Computed values

[GLLB-SC] Ge3Si3N8 in P-6: me* = 0.35 m_0